According to r2SCAN+D3, CaS2 (I4/mcm) has a heat of formation of -1.63 eV atom⁻¹. According to r2SCAN+D4, LaAsTe (No. 11) has a heat of formation of -1.50 eV atom⁻¹. When CdO (Fm-3m) is measured, the formation enthalpy is -258.2 kJ/mol (fcc, 298 K). According to HSE06, rocksalt CdO has a heat of formation of -1.03 eV atom⁻¹. According to r2SCAN+rVV10, BaPd₂P₄ (No. 139) has a heat of formation of -0.76 eV atom⁻¹. At the r2SCAN+rVV10 level, CsSn₂SbS₄ (No. 166) shows a heat of formation of -0.61 eV atom⁻¹. At the r2SCAN level, LiRuAl₂ (No. 225) shows a heat of formation of -0.51 eV atom⁻¹. At the r2SCAN+rVV10 level, SrSn₂BrF₅ (No. 99) shows a heat of formation of -2.80 eV atom⁻¹. According to r2SCAN+rVV10, NaB₂F₇ (No. 4) has a heat of formation of -3.12 eV atom⁻¹. According to r2SCAN+rVV10, Na₅SbS₄Cl₂ (No. 38) has a heat of formation of -1.31 eV atom⁻¹. At the r2SCAN+rVV10 level, BaPbSn (No. 164) shows a heat of formation of -0.67 eV atom⁻¹. At the r2SCAN level, Mg₂Rh₅GeB₂ (No. 127) shows a heat of formation of -0.68 eV atom⁻¹. According to r2SCAN+rVV10, YAgHg (P-6m2) has a heat of formation of -0.43 eV atom⁻¹. At the r2SCAN+D4 level, Bi₂Ge₂Sb₂Se₃ (No. 164) shows a heat of formation of -0.20 eV atom⁻¹. According to r2SCAN, TiFe₃ (No. 221) has a heat of formation of 0.00 eV atom⁻¹. According to r2SCAN+D4, Cd3Ti4S8Cl6 (C2/m) has a heat of formation of -1.44 eV atom⁻¹. At the r2SCAN level, Y₃BN₃F₃ (No. 176) shows a heat of formation of -2.86 eV atom⁻¹. According to r2SCAN, PrCu₂Ga (No. 225) has a heat of formation of -0.25 eV atom⁻¹. According to r2SCAN, WSb₂O₆ (No. 4) has a heat of formation of -1.83 eV atom⁻¹. According to vdW-DF-cx, Tl₂SbF₅ (No. 42) has a heat of formation of -2.06 eV atom⁻¹. At the PBE level, Tl₂PtHfS₄ (No. 140) shows a heat of formation of -0.77 eV atom⁻¹. At the r2SCAN+rVV10 level, SbSBr (No. 62) shows a heat of formation of -0.52 eV atom⁻¹. According to r2SCAN+rVV10, CoScO3 (R3c) has a heat of formation of -2.56 eV atom⁻¹. According to r2SCAN, antiperovskite Sc₃InN has a heat of formation of -1.26 eV atom⁻¹. According to r2SCAN, RaAl₂F₈ (No. 121) has a heat of formation of -3.97 eV atom⁻¹.